Computed values

## Sc2Si2O7 [Fd-3m], on the lattice of Sc2Ti2O7
r²SCAN results
⟨d_NN⟩: 1.944 Å
⟨d_NN⟩ (Si site, 6-fold coordination): 1.876 Å